- copper (Fm-3m), Ge_Cu center, sublattice concentration 1/27: DFT (LDA) density of states N(E) averaged over approximately EF ± 0.4 eV 0.312 states/eV per atom
- SrCa3Ru2Ga2 (Cm): r²SCAN+D3(BJ)-ATM density of states N(E) averaged over approximately EF ± 0.4 eV 0.636 states/eV per atom
- Zr2NbPt9 (P4/mmm), Cu_Pt center (site 2 of 4), sublattice concentration 1/18: DFT-r2SCAN (remark: doubtful: the average over energy may be far from the value at the Fermi level itself, and can even change the other way) density of states N(E) averaged over approximately EF ± 0.4 eV 0.764 states/eV per atom
- W2Sn2S7Se (Cm): DFT-r2SCAN density of states N(E) averaged over approximately EF ± 0.4 eV 0.310 states/eV per atom